When V₃Te₂Se (space group #63) is calculated with r2SCAN+rVV10, the largest atomic moment is 2.46 μB, the magnetisation is 0.00 T and the lead of parallel spins over the best other order is -190 meV per magnetic atom.

We ran r²SCAN on a (211) slab of strontianite (SrCO₃) (space group #62) and found that its surface energy is 0.61 J/m².

When LiAl₃B₆O₁₆H₄ (space group #160) is calculated with r²SCAN, the formation energy is -2.43 eV per atom.

We ran r²SCAN on BiInNb₃ (space group #129) and found that its formation energy is -0.06 eV per atom.